[r2SCAN+rVV10] freestanding HfO2 membrane with (101) faces and 8 cation layers, derived from the polar oIII polymorph (Pca2_1), polar axis ∥ c, O→N substitution on the (+) face and H⁺ added on the (−) face, 1 each per cell (36 Å²) (remark: not checked against measurements): mean M–(μ_2-O) bond distance on the face with negative bound charge = 1.97 Å, mean Bader charge qB of oxygen with 2 cation neighbours at the negatively polarised face = -1.25 e, mean M–(μ_3-O) bond distance on the face with negative bound charge = 2.13 Å, mean Bader charge qB of oxygen with 3 cation neighbours at the negatively polarised face = -1.32 e, mean metal–OH distance for OH bonded to 2 metal atoms at the negative polar face = 2.22 Å, average Bader charge of OH coordinated to 2 cations on the negatively polarized surface = -0.70 e
[r2SCAN+rVV10] vacuum-separated Hf0.5Zr0.5O2 (001) slab containing 7 cation planes and constructed from the tetragonal structure (space group P42/nmc), indices based on a 3.6 × 3.6 × 5.2 Å unit cell, layered Hf/Zr ordering, bare surfaces (remark: not checked against measurements): mean bond length of surface oxygen with 2 cation neighbours = 2.02 Å, average Bader charge on surface O atoms bonded to 2 cations = -1.27 e, mean bond length of surface oxygen with 4 cation neighbours = 2.25 Å, average Bader charge on surface O atoms bonded to 4 cations = -1.33 e